Simulation summary

With detailed balance with unit sticking on optB88-vdW//rev-vdW-DF2, we obtain for Al(CH3CH(CH2)CH3)3 adsorbed on Al-terminated γ-TiAl(110) (remark: the same calculation in rev-vdW-DF2 missed its lab check on binding energies; some starts fell apart, so it may be short-lived) a log₁₀ of the desorption rate coefficient in s⁻¹ at 200 °C of 7.7, a log₁₀ of the desorption rate coefficient in s⁻¹ at 300 °C of 9.8 and a log₁₀ of the desorption rate coefficient in s⁻¹ at 400 °C of 11.1.
Calculations on an isolated pair of neutral K and Sn atoms (lowest electronic state found, relative to the separate atoms) with scalar-relativistic MP2 (remark: not checked against measurements) yield a pair potential V(r) at r = 2.2 Å of 2.006 eV, a pair potential V(r) at r = 2.4 Å of 0.363 eV, a pair potential V(r) at r = 2.6 Å of -0.591 eV and a pair potential V(r) at r = 2.8 Å of -1.103 eV.